Computed values

Compound & Symmetry & Method & Magnetic moment [μB per atom] \\
\hline
Rb$_2$NiOs$_3$O$_{12}$ & C2 & DFT-r2SCAN & 0.00 \\
Zr6CoSi2 & P-62m & DFT-r2SCAN & 0.00 \\